Within DFT (r2SCAN), interstitial Ga in Zr3NbC4 (R-3m) is found to have a ΔM$_{tot}$ of the cell on adding one Ga atom of 0.00 μ_B.